CdZn3Se2Te2 [Amm2], Al substituting for Zn (site 1 of 2), 16.7% Al; HSE06 hybrid DFT; computed largest gap near EF 1.114 eV; computed gap between the highest occupied and lowest unoccupied levels 0.000 eV
ZrTi3Nb3 [P21/m]; r2SCAN meta-GGA; computed Eg 0.0 eV
TiHfSe3Te [Pm], neutral vacant Se site (VSe) (site 1 of 3), 24-atom cell; r2SCAN meta-GGA; density of states within about 0.4 eV of the Fermi energy 0.462 states/eV per atom
Ni3K2S4 [Fddd]; HSE12s; computed Eg 2.7 eV
InI2 (indium diiodide) [Pnna], (001) surface plane, 11.0 Å film; r2SCAN meta-GGA; surface energy per unit area 0.0 J/m^2
Al4Pd3Mn [P4/mmm]; HSE06 hybrid DFT (remark: doubtful: it includes the strain energy of another functional's geometry); heat of formation -0.8 eV/atom
AgMg7Si4 [Cm], far pair; OFR2; density of states within about 0.4 eV of the Fermi energy 0.269 states/eV per atom
NiFeBaP2O8 [R3]; DFT-LDA; density of states within about 0.4 eV of the Fermi energy 0.489 states/eV per atom; degree of spin polarisation around EF -99.99 %; maximum atom-resolved spin moment 3.705 μ_B